crystal & space group & case & theory & remark & result \\
\hline
ordered Na$_{0.5}$Li$_{0.5}$Ta$_{0.5}$Nb$_{0.5}$O$_3$ & #146 & (0001) plane strained biaxially by -2.4% & PBE & doubtful & distance from Li to its farthest first-shell neighbor 2.231 Å \\
ordered LiFeP$_{0.5}$As$_{0.5}$ & #99 & +3% biaxial strain parallel to (110), zero out-of-plane strain & PBEsol & doubtful & distance from Li to its farthest first-shell neighbor 2.862 Å \\
Li$_3$Ag$_3$Sn$_2$ & #25 & (001) plane strained biaxially by +2% & PBEsol & - & distance from Li to its farthest first-shell neighbor 3.058 Å; relative change in the (001) interplanar spacing -1.696 % \\
LiBSe$_2$ & #8 & at a pressure of 20 GPa & PBEsol & - & distance from Li to its farthest first-shell neighbor 2.354 Å; relative volume change -28.32 % \\
Li$_4$MgGeO$_4$ & #12 & at a pressure of 5 GPa & PBEsol & - & distance from Li to its farthest first-shell neighbor 2.142 Å; relative volume change -5.124 % \\
Li$_3$SbNi$_2$O$_6$ & #15 & (100) plane strained biaxially by -0.75% & PBE & - & distance from Li to its farthest first-shell neighbor 2.279 Å; relative change in the (100) interplanar spacing 0.412 % \\
Li$_2$BiAsF$_{12}$ & #2 & -1% uniaxial deformation along [001] & PBE & - & distance from Li to its farthest first-shell neighbor 2.140 Å; mean lateral strain ε$_{lat}$ 0.109 % \\
NaLiMg2F6 & Amm2 & -2% biaxial strain in the (100) plane & r2SCAN & - & distance from Li to its farthest first-shell neighbor 1.969 Å \\